Simulation summary

Task: estimate the DFT-PBE result for NiO$_2$ (nickel dioxide) (space group Pnnm).
Answer: density 5.64 g/cm³, energy above competing phases 118 meV/atom, cohesive energy 4.25 eV/atom and states at Fermi level 0.60 per eV per atom